First-principles data

When the gas-phase formation of Zr(OOH)F$_3$ and HF from ZrF$_4$ and H$_2$O$_2$ by protonolysis is calculated with collision-limit rate theory on r2SCAN-D4//ωB97X-D3(BJ) (remark: the same calculation in ωB97M-V missed its lab check on rates; no saddle was found, and the real rate may be far lower), the decadic logarithm of an upper limit on the reaction rate constant in cm³ per molecule per second at 100 °C in the high-pressure limit is -13.1, the decadic logarithm of an upper limit on the reaction rate constant in cm³ per molecule per second at 200 °C in the high-pressure limit is -12.3, the decadic logarithm of an upper limit on the reaction rate constant in cm³ per molecule per second at 300 °C in the high-pressure limit is -11.8 and the decadic logarithm of an upper limit on the reaction rate constant in cm³ per molecule per second at 400 °C in the high-pressure limit is -11.4.
We ran collision-limit rate theory on r2SCAN-D4//ωB97X-D3(BJ) on the gas-phase protolysis Co(acac)2 + (CH3)3CNH2 → Co((CH3)3CNH)(acac) + Hacac (Hacac: acetylacetone (enol), acac: acetylacetonate) (remark: the same calculation in ωB97M-V missed its lab check on rates; no saddle was found, and the real rate may be far lower) and found that its decadic logarithm of an upper limit on the reaction rate constant in cm³ per molecule per second at 100 °C in the high-pressure limit is -27.3, its decadic logarithm of an upper limit on the reaction rate constant in cm³ per molecule per second at 200 °C in the high-pressure limit is -23.3, its decadic logarithm of an upper limit on the reaction rate constant in cm³ per molecule per second at 300 °C in the high-pressure limit is -20.6 and its decadic logarithm of an upper limit on the reaction rate constant in cm³ per molecule per second at 400 °C in the high-pressure limit is -18.8.
We ran collision-limit rate theory on ωB97M-V//ωB97X-D3(BJ) on the exchange reaction WBr5(g) + Al(CH3)2Cl(g) → WBr4Cl(g) + Al(CH3)2Br(g) (remark: not checked against measurements; no saddle was found, and the real rate may be far lower; strong spin-orbit coupling is left out) and found that its decadic logarithm of an upper limit on the reaction rate constant in cm³ per molecule per second at 100 °C in the high-pressure limit is -9.9, its decadic logarithm of an upper limit on the reaction rate constant in cm³ per molecule per second at 200 °C in the high-pressure limit is -9.8, its decadic logarithm of an upper limit on the reaction rate constant in cm³ per molecule per second at 300 °C in the high-pressure limit is -9.8 and its decadic logarithm of an upper limit on the reaction rate constant in cm³ per molecule per second at 400 °C in the high-pressure limit is -9.8.
We ran collision-limit rate theory on ωB97M-V//ωB97X-D3(BJ) on the gas-phase protolysis WH3(O)F + H2 → WH4(O) + HF (remark: this method missed its lab check on rates; no saddle was found, and the real rate may be far lower) and found that its decadic logarithm of an upper limit on the reaction rate constant in cm³ per molecule per second at 100 °C in the high-pressure limit is -33.9, its decadic logarithm of an upper limit on the reaction rate constant in cm³ per molecule per second at 200 °C in the high-pressure limit is -28.4, its decadic logarithm of an upper limit on the reaction rate constant in cm³ per molecule per second at 300 °C in the high-pressure limit is -24.8 and its decadic logarithm of an upper limit on the reaction rate constant in cm³ per molecule per second at 400 °C in the high-pressure limit is -22.2.